When USbTe [P4/nmm] is calculated with r²SCAN+rVV10, the position of the reflectivity dip is 600 nm and the reflectivity at the bottom of the spectral dip is 29 %. When MgZr5In3 [P63/mcm] is calculated with r²SCAN, the position of the reflectivity dip is 520 nm and the reflectivity at the bottom of the spectral dip is 49 %. When Hf2InN [P63/mmc] is calculated with r²SCAN, the position of the reflectivity dip is 610 nm and the reflectivity at the bottom of the spectral dip is 50 %. When LaZn2GaGe [Imm2] is calculated with r²SCAN, the position of the reflectivity dip is 520 nm and the reflectivity at the bottom of the spectral dip is 54 %. We ran r²SCAN on YAg2SnSe4 [P2/m] and found that its position of the reflectivity dip is 570 nm and its reflectivity at the bottom of the spectral dip is 26 %. We ran r²SCAN on ZrNbSi [P4/nmm] and found that its position of the reflectivity dip is 600 nm and its reflectivity at the bottom of the spectral dip is 50 %. When Hf2TaC3 [Pnma] is calculated with r²SCAN, the position of the reflectivity dip is 660 nm and the reflectivity at the bottom of the spectral dip is 26 %. When ScPtSn [P-62m] is calculated with r²SCAN, the position of the reflectivity dip is 640 nm and the reflectivity at the bottom of the spectral dip is 48 %. We ran r²SCAN on Ba4Zn4N [I4/mmm] and found that its position of the reflectivity dip is 590 nm and its reflectivity at the bottom of the spectral dip is 30 %. When Ni2CuZn6 [P-3m1] is calculated with r²SCAN, the position of the reflectivity dip is 570 nm and the reflectivity at the bottom of the spectral dip is 38 %. When MgNi2Ga [Fm-3m] is calculated with r²SCAN, the position of the reflectivity dip is 440 nm and the reflectivity at the bottom of the spectral dip is 29 %. We ran r²SCAN on Sc5Ir4Pd [P4/mmm] and found that its position of the reflectivity dip is 410 nm and its reflectivity at the bottom of the spectral dip is 30 %. We ran r²SCAN on ScRhCuSi2 [I-4m2] and found that its position of the reflectivity dip is 420 nm and its reflectivity at the bottom of the spectral dip is 37 %. We ran r²SCAN on CaAgZn2Ga2 [P-3m1] and found that its position of the reflectivity dip is 420 nm and its reflectivity at the bottom of the spectral dip is 55 %. When Mg2Ni3Sn [R-3m] is calculated with r²SCAN, the position of the reflectivity dip is 410 nm and the reflectivity at the bottom of the spectral dip is 43 %. When Sr2Mg4Ga3Al [P-4m2] is calculated with r²SCAN, the position of the reflectivity dip is 700 nm and the reflectivity at the bottom of the spectral dip is 48 %. When Cr2GeS4 [Fd-3m] is calculated with r²SCAN, the position of the reflectivity dip is 620 nm and the reflectivity at the bottom of the spectral dip is 28 %. We ran r²SCAN on Pt2Cu3Zn8 [C2/m] and found that its position of the reflectivity dip is 440 nm and its reflectivity at the bottom of the spectral dip is 49 %. We ran r²SCAN on LaTa2Ir2 [I4/mmm] and found that its position of the reflectivity dip is 400 nm and its reflectivity at the bottom of the spectral dip is 38 %. We ran r²SCAN+rVV10 on CuAuTe2 [I-42d] and found that its position of the reflectivity dip is 450 nm and its reflectivity at the bottom of the spectral dip is 5 %. We ran r²SCAN on Ba2Ag3InSn4 [P-4m2] and found that its position of the reflectivity dip is 720 nm and its reflectivity at the bottom of the spectral dip is 48 %. We ran r²SCAN+rVV10 on BaIrAs [P213] and found that its position of the reflectivity dip is 700 nm and its reflectivity at the bottom of the spectral dip is 38 %. When Mg4Ag5 [Immm] is calculated with r²SCAN, the position of the reflectivity dip is 540 nm and the reflectivity at the bottom of the spectral dip is 64 %. We ran r²SCAN on Ca2AgIn3 [Pmm2] and found that its position of the reflectivity dip is 490 nm and its reflectivity at the bottom of the spectral dip is 50 %. We ran r²SCAN on MgAg12Al3 [P4/mmm] and found that its position of the reflectivity dip is 430 nm and its reflectivity at the bottom of the spectral dip is 53 %. When YPtCuGe2 [I-4m2] is calculated with r²SCAN, the position of the reflectivity dip is 720 nm and the reflectivity at the bottom of the spectral dip is 47 %. When ScPtCuAl [F-43m] is calculated with r²SCAN, the position of the reflectivity dip is 400 nm and the reflectivity at the bottom of the spectral dip is 32 %. We ran r²SCAN on LaScPd2Ge2 [P-3m1] and found that its position of the reflectivity dip is 580 nm and its reflectivity at the bottom of the spectral dip is 38 %. We ran r²SCAN on Pd4CuSb2 [P4/mmm] and found that its position of the reflectivity dip is 450 nm and its reflectivity at the bottom of the spectral dip is 29 %. When Yb2ScSbO6 [P21/c] is calculated with r²SCAN, the position of the reflectivity dip is 560 nm and the reflectivity at the bottom of the spectral dip is 3 %. We ran r²SCAN on Y3Mo2N6 [I4/mmm] and found that its position of the reflectivity dip is 630 nm and its reflectivity at the bottom of the spectral dip is 19 %. When Y3Zn2Ga9 [Immm] is calculated with r²SCAN, the position of the reflectivity dip is 430 nm and the reflectivity at the bottom of the spectral dip is 61 %.